Computed values

formula & system & functional & remark & result \\
\hline
O_i defect in amorphous In-Ga oxide, cation ratio In:Ga = 1:1 & charge -2, as an oxide ion, with O bonded to Ga at 1.94 Å, In at 2.10 Å, In at 2.10 Å & r²SCAN & a learned potential made the glass & harmonic wavenumber of the highest localised defect vibration (host immobilised) 605 cm^-1; Bader charge on that O atom -1.30 e \\
Cl-for-O substitution in amorphous In-Ga oxide with 2 In to every 1 Ga & charge +1, as a chloride ion, with Cl bonded to Ga at 2.31 Å, Ga at 2.63 Å, In at 2.66 Å, In at 2.79 Å & r²SCAN & a learned potential made the glass & harmonic wavenumber of the highest localised defect vibration (host immobilised) 256 cm^-1; Bader charge on that Cl atom -0.63 e \\
F on O's site in amorphous InGaZnO4 & charge -1, as a fluoride ion, with two electrons trapped near it, with F bonded to In at 2.15 Å, In at 2.23 Å, In at 2.29 Å & r²SCAN & a learned potential made the glass; in a larger cell the conduction band may take its electrons & harmonic wavenumber of the highest localised defect vibration (host immobilised) 356 cm^-1; Bader charge on that F atom -0.80 e \\
F on O's site in amorphous Ga-Zn oxide (Ga:Zn = 1:2) & charge +1, as a fluoride ion, with F bonded to Ga at 1.85 Å, Zn at 2.07 Å & r²SCAN & a learned potential made the glass & harmonic wavenumber of the highest localised defect vibration (host immobilised) 473 cm^-1; Bader charge on that F atom -0.79 e \\